Computed values

HSE06 run on AlN, Ti-C pair (Ti_Al–C_N), charge +1, spin 1/2, about C3v symmetry, nucleus: Al with 3 N at 1.87 to 1.89 Å and 1 C at 1.98 Å, 1.98 Å from the atom with the most spin, mean of 3 alike (remark: the isotropic part lacks core polarization) finished: isotropic ²⁷Al hyperfine coupling a = -20.2 MHz, axial ²⁷Al hyperfine coupling b (A∥ = a + 2b) = 2.17 MHz
DD-PBE0 on HSE06 geometries run on α-Al2O3 (space group #167), Ag replacing Al, charge 0, spin 1, about C3 symmetry, nucleus: Al with 6 O at 1.82 to 1.99 Å, 3.25 Å from the atom with the most spin, mean of 3 alike (remark: the isotropic part lacks core polarization) finished: isotropic ²⁷Al hyperfine coupling a = -2.86 MHz, axial ²⁷Al hyperfine coupling b (A∥ = a + 2b) = 0.39 MHz